| crystal | space group | system | functional | remark | result |
|---|---|---|---|---|---|
| rubidium scandium indium chloride Rb2ScInCl6 | R-3, rhombohedral | - | hybrid DFT (HSE06) | - | lattice parameter a 7.912 angstrom; unit cell dimension c 18.16 angstrom |
| zinc metastannate (ZnSnO3) | Pnc2, orthorhombic | - | DFT-PBEsol | - | ΔHf -1.55 eV/atom |
| Zr-Co-Pt compound Zr4CoPt | P4/mcc, tetragonal | (101) surface, 8.3 Å film | HSE12+SOC | - | theoretical band gap 0.00 eV |
| Co2AgCu2 | R-3m | Mg substituting for Ag, 1 in 7 | DFT (r2SCAN) | - | DOS near EF (about ±0.4 eV) 0.544 states/eV per atom; spin polarisation of the electronic states near the Fermi level -50.55 %; maximum spin magnetic moment on a single atom 1.950 μ_B |
| Ir-Cu-Zn compound Ir3CuZn4 | I4/mmm, tetragonal | (100) surface, 4.2 Å film | r2SCAN+SOC | - | E_vac − EF 4.64 eV |
| calcium mercury arsenide CaHgAs | C2/m, monoclinic | - | hybrid DFT (HSE06) | - | theoretical band gap 0.59 eV |
| CoSb2-type rhodium diphosphide | - | - | DFT-PBEsol | - | E_onset (α = 10 μm⁻¹) 1.277 eV; reflectance at 589 nm 48.34 %; index of refraction at 589 nm 5.092; absorption index k at 589 nm 1.521; index of refraction at 193 nm 1.709; absorption index k at 193 nm 2.299 |
| W3MoC4 | Imm2 | (100) surface, 5.8 Å film | hybrid DFT (HSE06) | - | E_vac − EF 4.58 eV |
| cesium sodium lead fluoride CsNaPbF6 | P312, trigonal | - | DFT (r2SCAN) | - | ΔHf -2.60 eV/atom |
| Pt2Pd4GeSi2 | P1 | neutral Si vacancy (site 2 of 2), 27-atom cell, from the pure elements | PET-OMat-S (machine-learned potential) | - | defect formation enthalpy ΔHf 2.51 eV |
| Nb2Ni3Si | P63/mmc | neutral Si vacancy, 36-atom cell, from the pure elements | hybrid DFT (HSE06) | doubtful: it includes the strain energy of another functional's geometry | defect formation enthalpy ΔHf 3.92 eV |
| pilsenite (Bi4Te3) | - | Br substitutional on Te (Br_Te) (6-fold site), 1 in 12 | optB88-vdW | - | theoretical energy gap between occupied and unoccupied states 0.000 eV |
| PtSTe | C2/m, monoclinic | - | r2SCAN+D3(BJ) | - | lattice parameter a 11.99 angstrom; lattice parameter b 3.814 angstrom; unit cell dimension c 6.566 angstrom |
| Li6NCl3 | P-3m1 | S substituting for Cl (site 1 of 2), 1 in 12 | DD-r2SCANH | - | theoretical energy gap between occupied and unoccupied states 0.000 eV |
| zirconium vanadium antimonide Zr6VSb2 | P31m, trigonal | Si substitutional on Sb (Si_Sb), 1 in 6 | DFT (r2SCAN) | - | lattice parameter a 7.700 angstrom; unit cell dimension c 3.778 angstrom; average distance from the impurity site to the 9 nearest atoms 2.910 angstrom; change in average atomic volume -1.399 % |
| silver cobalt chloride AgCoCl3 | Cmc2_1, orthorhombic | 2D sheet, 2 layers | r2SCAN+D3(BJ) | not the ground state | E_vac − E_CBM 5.12 eV |
| wolframite-type ScTaO4 | P2/c | Ir substituting for Ta, 25% Ir | hybrid DFT (HSE06) | doubtful: two programs disagree under PBEsol | maximum spin magnetic moment on a single atom 0.980 μ_B |
| BeTlBr3 | C2/m | (001) surface, 16.3 Å film | r2SCAN+rVV10 | - | E_vac − E_CBM 2.91 eV |
| Mo-Mn-Al compound MoMn2Al | - | (110)-oriented film, about 8 Å thick | DFT (LDA) | - | magnetic moment 0.49 μB per atom |
| hafnium tin germanide Hf6Sn2Ge | P-62m, hexagonal | (10-10) surface, 19.6 Å film | hybrid DFT (HSE06) | doubtful: it includes the strain energy of another functional's geometry | surface energy σ 1.99 J m⁻² |
| Ir-Co compound Ir2Co5 | R-3m, rhombohedral | - | MACE-MPA-0 (machine-learned potential) | - | bulk elastic modulus 245 GPa |
| Sr2AuIn3 | Cm | (010) surface, 9.7 Å film | mTASK | - | E_vac − EF 3.13 eV |
| scandium silver indium oxide ScAg2InO4 | P-3m1, trigonal | (10-10) surface, 11.2 Å film | TM | - | E_vac − E_VBM 5.34 eV |
| Pb6S5Te | P2/m, monoclinic | - | hybrid DFT (HSE06) | - | minimum distance between any two atoms 2.960 angstrom |
| ScPdSi | P-6m2 | - | PET-MAD-S 1.6 (machine-learned potential) | - | ΔHf -0.99 eV/atom |
| Ti-Au compound Ti2Au3 | P4/nmm, tetragonal | (100) surface, 8.4 Å film | DFT (r2SCAN) | doubtful: it includes the strain energy of another functional's geometry | surface energy σ 1.90 J m⁻² |
| MgNi2Si2 | I4/mmm | (100) surface, 5.7 Å film | DFT-PBEsol | - | DOS near EF (about ±0.2 eV) 0.483 states/eV per atom |
| GaInAg2Mg4S8 | Amm2, orthorhombic | - | MN12-SX | - | theoretical band gap 2.94 eV |
| hafnium zirconium ruthenium carbide Hf2ZrRu9C3 | P-3m1, trigonal | - | SevenNet-l3i5 (machine-learned potential) | - | ΔHf -0.37 eV/atom |
| vanadium zinc mercury nitride V6ZnHgN | I4/mmm, tetragonal | - | SevenNet-0 (machine-learned potential) | - | atomic volume 13.4 A^3/atom |
| magnesium zinc oxide MgZn6O7 | R3m, rhombohedral | neutral Zn vacancy (V_Zn) (site 3 of 6), 42-atom cell | hybrid DFT (HSE06) | - | theoretical maximum bandgap in the neighbourhood of the Fermi energy 1.629 eV; theoretical energy gap between occupied and unoccupied states 0.017 eV; net spin magnetization integrated over the cell 2 μ_B; maximum spin magnetic moment on a single atom 0.581 μ_B |
| Ge2Si3C5 | Imm2, orthorhombic | 2D sheet, 2 layers | hybrid DFT (HSE06) | - | theoretical band gap 0.00 eV |